Formula	System	Theory	Product bond length r(La–O) for the newly formed bond [Å]
α-cristobalite SiO2(101) surface with 4.9 single silanol groups/nm²	reaction Ge-O-H* + LaCp3 → Ge-O-La(C5H5)2* + CpH (next cycle's ligand exchange; following O-H* + GeCl4 → O-GeCl3* + HCl and then O-GeCl3* + H2O → O-GeCl2(OH)* + HCl and then O-GeCl2(OH)* + H2O → O-GeCl(OH)2* + HCl and then O-GeCl(OH)2* + H2O → O-Ge(OH)3* + HCl; the grafted Ge is bonded to one O of the surface), computational cell spanning 1.63 nm^2	r2SCAN+rVV10	2.18